wurtzite AlN [P63mc], Ag on Al's site, net spin 2 μB at charge 0 and 1 μB at charge -1 by HISS + one-dimensional multiphonon theory with HSE06 coupling (remark: from an extrapolated curve; other routes probably dominate; such values missed their lab check badly, and real capture can be far faster) → hole capture cross-section σ_p at 300 K via direct multiphonon emission, defect charge q = -1 before capture 3e-23 cm²
SiO2(101) surface (α-cristobalite) bearing 4.9 OH/nm² as single silanols, reaction O-Ni(dmamp)* + H2O → O-Ni(OH)* + Hdmamp (co-reactant's ligand exchange; following O-H* + Ni(dmamp)2 → O-Ni(dmamp)* + Hdmamp; the grafted Ni is bonded to one O and one OH of the surface; dmamp = 1-dimethylamino-2-methyl-2-propoxo), 1.63 nm² surface cell by RPBE//r²SCAN+rVV10 (remark: not checked against measurements; the reference surface isn't in its lowest form; the reference surface relaxed to a lower form) → energy cost of desorbing the gaseous product from the surface 0.48 eV
Si–O bond cleavage in SiF3-OZr(OH)3 (zirconium silicate cluster model) by HF with H3O⁺ in aqueous solution, with 3 extra water molecules treated explicitly, 1 mol L⁻¹ preassembled etchant, via an associative pathway by ωB97M-V/SMD//B3LYP-D4 (remark: this method missed its lab check; the metal has fewer neighbors than in many solids, so may react far more easily than its film; the metal may hold too few waters; forms with a further bridge, which can be much lower, were left out) → Gibbs free energy barrier at 25 °C (largest rise from the reactants or any preceding minimum) 36.7 kJ/mol, log10 of the Eyring rate constant per bond (s⁻¹) at 25 °C and 1 M preassociated etchant 6.4
In_4/m-HfO2(-111) with 2.3 terminal OH/nm² and 2.3 bridging OH/nm², lowest-energy isomer identified, without surface reaction by HSE06+D3(BJ)//r²SCAN+rVV10 (remark: the same calculation in r2SCAN+rVV10 missed its lab check) → E_b/n relative to isolated adatoms (positive = attractive) 0.32 eV, cohesive energy per atom of the adsorbed cluster, including its bonding to the surface, vs. free atoms (positive = bound) 1.84 eV, dissociation energy into adsorbed 2-atom and 2-atom clusters 0.64 eV